Relaxed structures from a DFT study of these cases:
- bis(N,N'-diisopropylacetamidinato)cobalt adsorbed on bare Cu(111)
- the reaction Co(iPr-amd)2 → C16H33CoN4* + H* (by C-H scission; Co(iPr-amd)2 = bis(N,N'-diisopropylacetamidinato)cobalt) on bare Cu(111)

They can include metastable forms and reference structures, such as a clean host or a free molecule. Learned potentials proposed many of the starting structures, and made any amorphous part.

A slab (C16CoCu108H34N4, net moment 2.7 μB), relaxed in r2SCAN+rVV10 with the first 54 atoms held:
163
Lattice="13.0813 0 0 -6.5407 11.3288 0 0 0 30" pbc="T T F"
Cu 2.907 0 6
Cu 7.267 0 6
Cu 11.628 0 6
Cu 0.727 1.259 6
Cu 5.087 1.259 6
Cu 9.448 1.259 6
Cu -1.454 2.518 6
Cu 2.907 2.518 6
Cu 7.267 2.518 6
Cu 0.727 3.776 6
Cu 5.087 3.776 6
Cu 9.448 3.776 6
Cu -1.454 5.035 6
Cu 2.907 5.035 6
Cu 7.267 5.035 6
Cu -3.634 6.294 6
Cu 0.727 6.294 6
Cu 5.087 6.294 6
Cu -1.454 7.552 6
Cu 2.907 7.552 6
Cu 7.267 7.552 6
Cu -3.634 8.811 6
Cu 0.727 8.811 6
Cu 5.087 8.811 6
Cu -5.814 10.07 6
Cu -1.454 10.07 6
Cu 2.907 10.07 6
Cu 1.454 0 8.056
Cu 5.814 0 8.056
Cu 10.174 0 8.056
Cu -0.727 1.259 8.056
Cu 3.634 1.259 8.056
Cu 7.994 1.259 8.056
Cu 1.454 2.518 8.056
Cu 5.814 2.518 8.056
Cu 10.174 2.518 8.056
Cu -0.727 3.776 8.056
Cu 3.634 3.776 8.056
Cu 7.994 3.776 8.056
Cu -2.907 5.035 8.056
Cu 1.454 5.035 8.056
Cu 5.814 5.035 8.056
Cu -0.727 6.294 8.056
Cu 3.634 6.294 8.056
Cu 7.994 6.294 8.056
Cu -2.907 7.552 8.056
Cu 1.454 7.552 8.056
Cu 5.814 7.552 8.056
Cu -5.087 8.811 8.056
Cu -0.727 8.811 8.056
Cu 3.634 8.811 8.056
Cu -2.907 10.07 8.056
Cu 1.454 10.07 8.056
Cu 5.814 10.07 8.056
Cu -0.001 0.001 10.09
Cu 8.721 -0.001 10.083
Cu 2.181 1.258 10.087
Cu 6.536 1.252 10.092
Cu 10.915 1.291 10.136
Cu -0.015 2.52 10.121
Cu 4.365 2.515 10.092
Cu 8.718 2.512 10.082
Cu 2.184 3.774 10.083
Cu 6.539 3.773 10.089
Cu -0.022 5.028 10.126
Cu 4.364 5.035 10.093
Cu 8.717 5.042 10.081
Cu 2.169 6.289 10.095
Cu 6.541 6.298 10.088
Cu -0.005 7.548 10.097
Cu -4.356 7.555 10.092
Cu 4.36 7.556 10.092
Cu -2.175 8.786 10.109
Cu 2.172 8.806 10.1
Cu 6.541 8.818 10.09
Cu -4.36 10.073 10.093
Cu 0 10.059 10.098
Cu 4.357 10.077 10.089
Cu -2.183 11.325 10.091
Cu -2.167 3.786 10.159
Cu -2.162 6.261 10.161
Cu 0.743 1.243 12.115
Cu 5.083 1.25 12.133
Cu 9.424 1.25 12.104
Cu 2.923 2.502 12.124
Cu 7.238 2.504 12.129
Cu 0.794 3.776 12.095
Cu 5.083 3.77 12.133
Cu 9.364 3.78 12.073
Cu 2.924 5.038 12.118
Cu 7.232 5.037 12.121
Cu 0.726 6.292 12.142
Cu 5.087 6.297 12.126
Cu 9.417 6.294 12.11
Cu 2.91 7.549 12.11
Cu 7.248 7.563 12.115
Cu -3.638 8.824 12.118
Cu 0.716 8.797 12.149
Cu 5.087 8.821 12.123
Cu -1.457 10.066 12.109
Cu 2.903 10.076 12.112
Cu 7.266 10.07 12.138
Cu -3.633 11.327 12.136
Cu 0.72 11.319 12.124
Cu 5.092 11.326 12.124
Cu -1.447 7.528 12.199
Cu -1.443 2.538 12.274
Cu -1.461 5.035 12.438
N -1.479 3.668 14.03
H 10.084 1.351 14.238
H 9.557 3.867 14.304
H -3.54 6.276 14.302
H 2.93 7.676 14.29
Co -0.309 6.477 14.452
H -3.294 8.872 14.451
H -0.424 1.441 14.729
H 2.903 3.842 14.745
H 1.723 9.877 14.66
C -0.33 3.577 14.819
H 2.775 5.596 14.807
H 8.129 7.243 14.771
C 10.382 3.423 14.888
H -1.896 10.44 14.855
H -0.163 10.772 14.948
C 10.014 1.962 15.149
H 1.176 2.063 15.128
C -3.948 6.94 15.076
N 0.285 4.665 15.172
N -1.654 7.798 15.225
N 0.537 8.23 15.245
C 2.979 8.253 15.223
H 3.854 8.903 15.159
C 0.105 2.209 15.289
C -3.066 8.161 15.277
C -0.692 8.73 15.327
C 2.741 4.691 15.415
C 1.717 9.072 15.422
C -0.978 10.203 15.398
H 8.98 1.911 15.5
H 10.651 1.503 15.907
H 9.051 6.361 15.996
H 3.127 7.547 16.043
C 1.406 4.568 16.133
H 3.565 4.725 16.131
H -2.258 5.17 16.123
C 10.472 4.145 16.23
H -0.096 2.07 16.357
H -1.101 10.542 16.428
H 1.373 3.589 16.613
C -3.485 8.813 16.599
H -4.571 8.933 16.612
H 9.487 4.158 16.702
H 1.161 6.615 16.814
C 1.786 9.716 16.811
H -3.042 9.793 16.76
H -1.93 3.621 16.908
H 2.724 10.269 16.912
H 0.97 10.41 17.001
C 1.199 5.608 17.228
H -3.201 8.163 17.43
H 1.763 8.94 17.58
H 0.261 5.424 17.755
H 2.017 5.551 17.95

A slab (C16CoCu108H34N4, net moment 2.4 μB), relaxed in r2SCAN+rVV10 with the first 54 atoms held:
163
Lattice="13.0813 0 0 -6.5407 11.3288 0 0 0 30" pbc="T T F"
Cu 2.907 0 6
Cu 7.267 0 6
Cu 11.628 0 6
Cu 0.727 1.259 6
Cu 5.087 1.259 6
Cu 9.448 1.259 6
Cu -1.454 2.518 6
Cu 2.907 2.518 6
Cu 7.267 2.518 6
Cu 0.727 3.776 6
Cu 5.087 3.776 6
Cu 9.448 3.776 6
Cu -1.454 5.035 6
Cu 2.907 5.035 6
Cu 7.267 5.035 6
Cu -3.634 6.294 6
Cu 0.727 6.294 6
Cu 5.087 6.294 6
Cu -1.454 7.552 6
Cu 2.907 7.552 6
Cu 7.267 7.552 6
Cu -3.634 8.811 6
Cu 0.727 8.811 6
Cu 5.087 8.811 6
Cu -5.814 10.07 6
Cu -1.454 10.07 6
Cu 2.907 10.07 6
Cu 1.454 0 8.056
Cu 5.814 0 8.056
Cu 10.174 0 8.056
Cu -0.727 1.259 8.056
Cu 3.634 1.259 8.056
Cu 7.994 1.259 8.056
Cu 1.454 2.518 8.056
Cu 5.814 2.518 8.056
Cu 10.174 2.518 8.056
Cu -0.727 3.776 8.056
Cu 3.634 3.776 8.056
Cu 7.994 3.776 8.056
Cu -2.907 5.035 8.056
Cu 1.454 5.035 8.056
Cu 5.814 5.035 8.056
Cu -0.727 6.294 8.056
Cu 3.634 6.294 8.056
Cu 7.994 6.294 8.056
Cu -2.907 7.552 8.056
Cu 1.454 7.552 8.056
Cu 5.814 7.552 8.056
Cu -5.087 8.811 8.056
Cu -0.727 8.811 8.056
Cu 3.634 8.811 8.056
Cu -2.907 10.07 8.056
Cu 1.454 10.07 8.056
Cu 5.814 10.07 8.056
Cu 0.013 0.019 10.119
Cu 4.358 0.003 10.089
Cu 2.152 1.258 10.148
Cu 6.543 1.263 10.083
Cu 10.903 1.255 10.09
Cu 4.353 2.518 10.09
Cu 8.716 2.526 10.086
Cu -2.178 3.772 10.094
Cu 2.176 3.778 10.09
Cu 6.532 3.78 10.092
Cu -0.001 5.027 10.093
Cu 4.357 5.04 10.092
Cu 8.716 5.035 10.086
Cu -2.183 6.291 10.091
Cu 2.182 6.29 10.091
Cu 6.536 6.296 10.096
Cu 0.002 7.541 10.086
Cu 8.715 7.55 10.09
Cu -2.174 8.807 10.085
Cu 2.183 8.805 10.091
Cu 6.518 8.811 10.134
Cu 4.375 10.05 10.131
Cu -4.364 10.069 10.092
Cu 0.005 10.067 10.082
Cu 2.184 11.324 10.089
Cu 0.01 2.489 10.155
Cu 4.376 7.581 10.15
Cu 7.247 0.007 12.107
Cu 11.613 0.019 12.099
Cu 5.096 1.273 12.11
Cu 9.429 1.27 12.094
Cu 2.912 2.543 12.12
Cu 7.257 2.527 12.121
Cu 11.602 2.533 12.131
Cu 0.734 3.786 12.124
Cu 5.086 3.78 12.137
Cu 9.439 3.79 12.122
Cu -1.453 5.034 12.129
Cu 2.908 5.038 12.137
Cu 7.266 5.031 12.129
Cu 0.726 6.289 12.135
Cu 5.088 6.286 12.124
Cu 9.452 6.277 12.123
Cu -1.447 7.538 12.121
Cu 2.898 7.534 12.121
Cu 7.284 7.535 12.124
Cu -3.619 8.795 12.094
Cu 0.71 8.797 12.109
Cu -5.791 10.066 12.103
Cu -1.437 10.06 12.109
Cu 2.88 10.071 12.104
Cu -3.608 11.319 12.111
Cu 0.731 1.249 12.442
Cu 5.084 8.827 12.437
H 3.292 0.593 14.032
H 2.519 9.492 14.027
Co 6.179 10.705 14.229
H 8.907 1.651 14.32
H -3.098 8.433 14.313
N 0.534 1.046 14.616
H 0.955 3.644 14.648
N 5.276 9.037 14.61
H 4.853 6.441 14.652
H -4.105 10.495 14.717
H 3.378 10.92 14.707
C 2.834 0.157 14.937
H 8.388 6.559 14.949
C 2.979 9.93 14.931
C -0.4 2.018 15.02
H 10.501 3.524 14.956
C 6.21 8.066 15.017
N 11.453 1.645 15.112
N 7.439 8.438 15.107
H -0.659 4.152 15.162
H 6.466 5.932 15.164
C 9.039 2.021 15.344
C 0.118 3.404 15.311
C 5.69 6.681 15.313
C -3.229 8.061 15.337
C 1.753 1.065 15.471
H 2.151 2.085 15.5
H 8.279 2.787 15.51
H -2.469 7.293 15.499
C 8.463 7.483 15.547
H 3.659 8.002 15.498
C 4.059 9.022 15.466
C 10.428 2.6 15.553
H 3.647 0.053 15.659
H 2.166 10.038 15.652
H 8.856 1.19 16.028
H -3.042 8.89 16.023
H 0.479 3.487 16.34
H 5.333 6.602 16.343
C 1.375 0.627 16.889
C 4.438 9.463 16.883
H 4.758 10.509 16.864
H -5.484 10.908 16.873
C 10.593 2.937 17.037
C 8.3 7.145 17.031
H 7.371 6.621 17.247
H 0.554 1.223 17.295
H -1.559 3.461 17.252
H 5.257 8.866 17.291
H 9.764 3.564 17.371
H 9.13 6.518 17.363
H 2.231 0.718 17.561
H 10.577 2.014 17.622
H 8.318 8.068 17.617
H 3.581 9.376 17.555

A slab (C16CoCu108H34N4, net moment 3 μB), relaxed in r2SCAN+rVV10 with the first 54 atoms held:
163
Lattice="13.0813 0 0 -6.5407 11.3288 0 0 0 30" pbc="T T F"
Cu 2.907 0 6
Cu 7.267 0 6
Cu 11.628 0 6
Cu 0.727 1.259 6
Cu 5.087 1.259 6
Cu 9.448 1.259 6
Cu -1.454 2.518 6
Cu 2.907 2.518 6
Cu 7.267 2.518 6
Cu 0.727 3.776 6
Cu 5.087 3.776 6
Cu 9.448 3.776 6
Cu -1.454 5.035 6
Cu 2.907 5.035 6
Cu 7.267 5.035 6
Cu -3.634 6.294 6
Cu 0.727 6.294 6
Cu 5.087 6.294 6
Cu -1.454 7.552 6
Cu 2.907 7.552 6
Cu 7.267 7.552 6
Cu -3.634 8.811 6
Cu 0.727 8.811 6
Cu 5.087 8.811 6
Cu -5.814 10.07 6
Cu -1.454 10.07 6
Cu 2.907 10.07 6
Cu 1.454 0 8.056
Cu 5.814 0 8.056
Cu 10.174 0 8.056
Cu -0.727 1.259 8.056
Cu 3.634 1.259 8.056
Cu 7.994 1.259 8.056
Cu 1.454 2.518 8.056
Cu 5.814 2.518 8.056
Cu 10.174 2.518 8.056
Cu -0.727 3.776 8.056
Cu 3.634 3.776 8.056
Cu 7.994 3.776 8.056
Cu -2.907 5.035 8.056
Cu 1.454 5.035 8.056
Cu 5.814 5.035 8.056
Cu -0.727 6.294 8.056
Cu 3.634 6.294 8.056
Cu 7.994 6.294 8.056
Cu -2.907 7.552 8.056
Cu 1.454 7.552 8.056
Cu 5.814 7.552 8.056
Cu -5.087 8.811 8.056
Cu -0.727 8.811 8.056
Cu 3.634 8.811 8.056
Cu -2.907 10.07 8.056
Cu 1.454 10.07 8.056
Cu 5.814 10.07 8.056
Cu 4.359 0 10.1
Cu 2.183 1.258 10.094
Cu 6.538 1.259 10.096
Cu 10.898 1.254 10.092
Cu 0.002 2.516 10.093
Cu 4.36 2.517 10.099
Cu 8.719 2.516 10.1
Cu -2.183 3.781 10.108
Cu 2.182 3.776 10.101
Cu 6.54 3.773 10.097
Cu -0.004 5.034 10.107
Cu 4.361 5.034 10.101
Cu 8.72 5.032 10.104
Cu -2.181 6.289 10.107
Cu 2.178 6.291 10.102
Cu 6.541 6.293 10.096
Cu 0 7.55 10.103
Cu 4.362 7.55 10.097
Cu 8.719 7.552 10.097
Cu -2.181 8.809 10.1
Cu 2.18 8.809 10.098
Cu 6.54 8.812 10.097
Cu -4.362 10.071 10.098
Cu -0.002 10.067 10.102
Cu 4.361 10.065 10.093
Cu 2.178 11.325 10.094
Cu 6.54 11.327 10.095
Cu 2.904 0 12.139
Cu 7.268 0.005 12.126
Cu 0.731 1.252 12.122
Cu 5.085 1.259 12.138
Cu 9.444 1.251 12.131
Cu 2.907 2.511 12.139
Cu 7.262 2.513 12.141
Cu 11.627 2.507 12.106
Cu 0.728 3.772 12.13
Cu 5.087 3.771 12.139
Cu 9.44 3.766 12.142
Cu 2.911 5.034 12.137
Cu 7.257 5.031 12.13
Cu 0.727 6.291 12.145
Cu 5.09 6.293 12.136
Cu 9.442 6.299 12.129
Cu -1.455 7.55 12.137
Cu 2.914 7.551 12.128
Cu 7.261 7.554 12.132
Cu -3.64 8.814 12.13
Cu 0.729 8.807 12.133
Cu 5.087 8.809 12.138
Cu -1.458 10.071 12.134
Cu 2.912 10.072 12.127
Cu 7.265 10.069 12.139
Cu 5.087 11.32 12.127
Cu -1.452 5.035 12.169
H 9.662 3.884 14.361
H -3.624 6.375 14.536
H 0.947 8.509 14.522
H 11.253 2.13 14.613
H 2.593 5.441 14.55
H -1.577 9.09 14.674
H -0.07 1.932 14.756
H 1.74 3.118 14.775
H 1.328 10.211 14.864
H -1.149 10.777 15.021
C -0.952 2.378 15.219
H 8.02 5.543 15.168
C 9.864 4.403 15.332
C 9.088 5.71 15.328
C 1.123 9.24 15.325
C -0.799 3.86 15.368
N -1.812 4.732 15.404
H 3.728 4.424 15.459
C 2.733 4.875 15.479
C -1.328 9.797 15.475
C 1.65 3.818 15.626
N 0.362 4.48 15.562
H 2.011 8.912 15.87
H -2.199 9.87 16.131
H -1.086 1.914 16.2
C -0.099 9.297 16.231
H 8.273 3.347 16.336
H 2.68 5.587 16.308
Co -0.614 6.056 16.311
H 9.229 6.23 16.281
H 9.824 2.517 16.449
C 9.349 3.497 16.45
N -0.348 7.981 16.776
H 2.827 2.547 16.927
C 1.85 3.036 16.924
H 0.114 10.005 17.043
H 1.087 2.269 17.06
H 9.53 3.967 17.42
H 1.802 3.72 17.774
C -0.626 7.748 18.054
N -0.829 6.453 18.271
H -1.43 3.917 18.674
H -1.436 9.567 18.85
H 9.755 5.661 18.956
C -0.682 8.82 19.105
H 0.277 9.337 19.166
H 0.137 4.236 19.419
C -0.936 4.398 19.522
C -1.258 5.886 19.531
C -2.752 6.119 19.764
H -2.989 7.184 19.779
H -0.916 8.411 20.084
H -1.276 3.917 20.441
H -0.701 6.345 20.361
H -3.076 5.681 20.711

A slab (C16CoCu108H34N4, net moment 1 μB), relaxed in r2SCAN+rVV10 with the first 54 atoms held:
163
Lattice="13.0813 0 0 -6.5407 11.3288 0 0 0 30" pbc="T T F"
Cu 2.907 0 6
Cu 7.267 0 6
Cu 11.628 0 6
Cu 0.727 1.259 6
Cu 5.087 1.259 6
Cu 9.448 1.259 6
Cu -1.454 2.518 6
Cu 2.907 2.518 6
Cu 7.267 2.518 6
Cu 0.727 3.776 6
Cu 5.087 3.776 6
Cu 9.448 3.776 6
Cu -1.454 5.035 6
Cu 2.907 5.035 6
Cu 7.267 5.035 6
Cu -3.634 6.294 6
Cu 0.727 6.294 6
Cu 5.087 6.294 6
Cu -1.454 7.552 6
Cu 2.907 7.552 6
Cu 7.267 7.552 6
Cu -3.634 8.811 6
Cu 0.727 8.811 6
Cu 5.087 8.811 6
Cu -5.814 10.07 6
Cu -1.454 10.07 6
Cu 2.907 10.07 6
Cu 1.454 0 8.056
Cu 5.814 0 8.056
Cu 10.174 0 8.056
Cu -0.727 1.259 8.056
Cu 3.634 1.259 8.056
Cu 7.994 1.259 8.056
Cu 1.454 2.518 8.056
Cu 5.814 2.518 8.056
Cu 10.174 2.518 8.056
Cu -0.727 3.776 8.056
Cu 3.634 3.776 8.056
Cu 7.994 3.776 8.056
Cu -2.907 5.035 8.056
Cu 1.454 5.035 8.056
Cu 5.814 5.035 8.056
Cu -0.727 6.294 8.056
Cu 3.634 6.294 8.056
Cu 7.994 6.294 8.056
Cu -2.907 7.552 8.056
Cu 1.454 7.552 8.056
Cu 5.814 7.552 8.056
Cu -5.087 8.811 8.056
Cu -0.727 8.811 8.056
Cu 3.634 8.811 8.056
Cu -2.907 10.07 8.056
Cu 1.454 10.07 8.056
Cu 5.814 10.07 8.056
Cu 4.359 -0.001 10.092
Cu 8.723 0.001 10.093
Cu 10.908 1.248 10.111
Cu 2.173 1.259 10.104
Cu 6.542 1.264 10.088
Cu 0.001 2.512 10.103
Cu 4.359 2.519 10.095
Cu 8.72 2.52 10.093
Cu 2.176 3.777 10.093
Cu 6.539 3.776 10.097
Cu 10.899 3.774 10.096
Cu -0.004 5.033 10.096
Cu 4.358 5.034 10.097
Cu 8.719 5.033 10.096
Cu -2.182 6.291 10.098
Cu 2.177 6.291 10.095
Cu 6.539 6.29 10.095
Cu -0.004 7.546 10.093
Cu 8.719 7.544 10.092
Cu 4.364 7.556 10.106
Cu -2.181 8.807 10.093
Cu 2.18 8.808 10.093
Cu 6.542 8.814 10.115
Cu -4.37 10.065 10.112
Cu 0.004 10.067 10.085
Cu 4.37 10.071 10.117
Cu 6.542 11.323 10.127
Cu 2.907 0.001 12.109
Cu 7.254 0.004 12.108
Cu 5.094 1.266 12.12
Cu 9.442 1.274 12.119
Cu -1.456 2.524 12.127
Cu 2.91 2.524 12.123
Cu 7.266 2.52 12.139
Cu 0.723 3.781 12.129
Cu 5.088 3.777 12.14
Cu 9.444 3.779 12.137
Cu -1.455 5.034 12.139
Cu 2.906 5.034 12.129
Cu 7.267 5.029 12.139
Cu 0.723 6.289 12.138
Cu 5.091 6.285 12.13
Cu 9.449 6.283 12.137
Cu -1.454 7.543 12.14
Cu 2.902 7.543 12.123
Cu 7.27 7.539 12.125
Cu -3.631 8.788 12.118
Cu 0.716 8.8 12.118
Cu -1.445 10.06 12.108
Cu 2.902 10.064 12.107
Cu 11.633 -0.001 12.199
Cu 0.72 1.262 12.166
Cu 5.094 8.805 12.168
Cu 7.259 10.066 12.201
H 2.73 0 14.232
H 3.093 10.033 14.223
H 9.39 1.255 14.511
H -3.562 8.777 14.511
H -2.197 10.693 14.642
H 1.482 10.671 14.642
H 1.594 3.352 14.675
H 4.229 6.669 14.676
H 2.676 1.991 14.934
H 3.159 8.042 14.919
C 2.506 10.544 15.001
C -3.221 10.816 15.006
H 10.418 3.07 15.064
H -0.992 3.634 15.103
H 6.824 6.392 15.103
H 8.495 6.957 15.064
C 9.664 0.556 15.33
C -3.834 9.473 15.333
N 11.119 0.477 15.381
C 2.063 2.731 15.445
C 3.763 7.3 15.44
N -5.289 9.549 15.387
Co 6.185 10.677 15.382
C 11.861 1.559 15.542
C 7.051 8.467 15.54
N 0.075 1.221 15.599
C -1.713 2.975 15.59
C 7.544 7.051 15.59
N 5.755 8.805 15.589
H 3.349 0.144 15.875
H 2.479 9.884 15.867
H 2.722 3.373 16.035
H 3.095 6.669 16.032
C 0.993 2.1 16.328
C 4.834 7.93 16.321
H 7.954 1.084 16.534
H -2.121 8.944 16.532
C 9.042 1.074 16.63
H -1.856 3.325 16.616
H 7.687 6.702 16.617
C -3.21 8.953 16.629
H 0.403 2.932 16.727
H 5.423 7.097 16.72
H 9.365 2.082 16.881
H -3.531 7.944 16.878
H 3.844 9.629 17.244
H 1.99 0.405 17.252
H 9.307 0.412 17.458
C 1.546 1.355 17.542
C 4.285 8.678 17.535
H -3.475 9.612 17.46
H 2.3 1.954 18.058
H 3.53 8.082 18.053
H 0.739 1.134 18.243
H 5.094 8.898 18.235

A slab (C16CoCu108H34N4, net moment 2.8 μB), relaxed in r2SCAN+rVV10 with the first 54 atoms held:
163
Lattice="13.0813 0 0 -6.5407 11.3288 0 0 0 30" pbc="T T F"
Cu 2.907 0 6
Cu 7.267 0 6
Cu 11.628 0 6
Cu 0.727 1.259 6
Cu 5.087 1.259 6
Cu 9.448 1.259 6
Cu -1.454 2.518 6
Cu 2.907 2.518 6
Cu 7.267 2.518 6
Cu 0.727 3.776 6
Cu 5.087 3.776 6
Cu 9.448 3.776 6
Cu -1.454 5.035 6
Cu 2.907 5.035 6
Cu 7.267 5.035 6
Cu -3.634 6.294 6
Cu 0.727 6.294 6
Cu 5.087 6.294 6
Cu -1.454 7.552 6
Cu 2.907 7.552 6
Cu 7.267 7.552 6
Cu -3.634 8.811 6
Cu 0.727 8.811 6
Cu 5.087 8.811 6
Cu -5.814 10.07 6
Cu -1.454 10.07 6
Cu 2.907 10.07 6
Cu 1.454 0 8.056
Cu 5.814 0 8.056
Cu 10.174 0 8.056
Cu -0.727 1.259 8.056
Cu 3.634 1.259 8.056
Cu 7.994 1.259 8.056
Cu 1.454 2.518 8.056
Cu 5.814 2.518 8.056
Cu 10.174 2.518 8.056
Cu -0.727 3.776 8.056
Cu 3.634 3.776 8.056
Cu 7.994 3.776 8.056
Cu -2.907 5.035 8.056
Cu 1.454 5.035 8.056
Cu 5.814 5.035 8.056
Cu -0.727 6.294 8.056
Cu 3.634 6.294 8.056
Cu 7.994 6.294 8.056
Cu -2.907 7.552 8.056
Cu 1.454 7.552 8.056
Cu 5.814 7.552 8.056
Cu -5.087 8.811 8.056
Cu -0.727 8.811 8.056
Cu 3.634 8.811 8.056
Cu -2.907 10.07 8.056
Cu 1.454 10.07 8.056
Cu 5.814 10.07 8.056
Cu 2.18 1.259 10.094
Cu 6.541 1.256 10.09
Cu 10.902 1.257 10.092
Cu -0.004 2.516 10.099
Cu 4.36 2.517 10.092
Cu 8.733 2.525 10.103
Cu 2.181 3.779 10.09
Cu 6.541 3.78 10.094
Cu -0.032 5.03 10.137
Cu 4.362 5.038 10.091
Cu 8.722 5.028 10.114
Cu -2.182 6.266 10.143
Cu 2.183 6.291 10.087
Cu 6.54 6.292 10.097
Cu 8.726 7.538 10.111
Cu 0.002 7.551 10.077
Cu 4.363 7.552 10.097
Cu -2.187 8.81 10.083
Cu 2.185 8.809 10.093
Cu 6.542 8.808 10.098
Cu -4.366 10.07 10.095
Cu -0.003 10.069 10.087
Cu 4.361 10.067 10.096
Cu -2.186 11.326 10.09
Cu 2.18 11.327 10.096
Cu 6.538 11.326 10.094
Cu -2.177 3.793 10.157
Cu 2.907 -0.001 12.138
Cu 0.733 1.242 12.125
Cu 9.451 1.248 12.124
Cu 5.079 1.252 12.118
Cu 2.913 2.51 12.133
Cu 7.262 2.512 12.09
Cu 11.624 2.489 12.125
Cu 0.755 3.758 12.107
Cu 5.076 3.778 12.118
Cu 2.912 5.038 12.13
Cu 7.26 5.042 12.143
Cu 0.746 6.307 12.089
Cu 5.083 6.293 12.138
Cu -1.445 7.57 12.072
Cu 2.912 7.553 12.135
Cu 7.252 7.554 12.134
Cu -3.637 8.819 12.114
Cu 0.734 8.821 12.112
Cu 5.084 8.808 12.139
Cu -1.452 10.078 12.123
Cu 2.909 10.066 12.137
Cu 7.263 10.068 12.135
Cu 0.725 11.32 12.124
Cu 5.087 11.314 12.134
Cu 9.435 3.779 12.205
Cu 9.424 6.274 12.183
Cu -1.461 5.024 12.388
H 7.357 2.805 14.002
H -3.443 8.465 14.113
H 0.588 4.16 14.154
H -1.329 2.506 14.405
N -1.272 5.095 14.541
H -0.462 8.319 14.639
H 0.645 6.958 14.684
H 6.623 0.68 14.844
H 5.127 2.774 14.834
C -1.422 6.422 14.873
N -2.698 6.716 14.949
H 7.815 7.007 14.911
C -0.148 4.24 14.987
Co 9.808 4.755 14.978
H 8.368 0.866 15.067
C 7.265 2.722 15.108
H 5.854 4.357 15.136
C -0.273 7.357 15.115
C -3.358 7.998 15.128
C -0.703 2.845 15.242
C 7.392 1.229 15.4
H 0.11 2.125 15.357
C 5.888 3.301 15.42
H -1.827 9.512 15.532
N 8.379 3.516 15.587
C 8.298 7.72 15.586
H 7.71 8.639 15.585
H 1.346 5.506 15.981
C -2.68 9.04 16.017
H -1.327 2.842 16.139
C 0.64 4.71 16.208
H -0.12 7.531 16.183
H -3.401 9.829 16.234
H 7.28 0.983 16.457
H 5.614 3.219 16.473
H 1.214 3.867 16.596
H 8.292 7.291 16.592
C 8.644 3.717 16.882
H -0.03 5.05 16.998
H -2.352 8.609 16.964
N 9.718 4.467 17.067
H 7.082 2.471 17.711
H -1.526 6.311 17.717
C 7.81 3.206 18.026
H -3.104 6.955 18.161
H -1.027 3.779 18.367
C 10.149 4.819 18.411
C -2.345 6.222 18.432
H 7.272 4.04 18.485
H 8.442 2.764 18.797
H 10.718 2.785 18.936
C -1.94 3.791 18.962
H 9.283 4.833 19.085
H -1.965 6.467 19.426
H -1.672 4.026 19.995
